Calculated properties

beta-silicon nitride, hydrogen–aluminum defect pair (Hᵢ–Al_Si), C1-symmetric defect with net charge 0 | HSE06 at r2SCAN's lattice | bond length H-N (at the defect) 1.056 Å | distance H···N (to the nearest acceptor that the defect's H faces) 1.677 Å
gallium nitride, hydrogen–boron defect pair (Hᵢ–B_Ga), q = +1, point group Cs | RPBE at r2SCAN's lattice | bond length H-N (at the defect) 1.017 Å | distance H···N (to the nearest acceptor that the defect's H faces) 2.352 Å | mean distance from B to 3 N neighbours (for the defect's B) 1.522 Å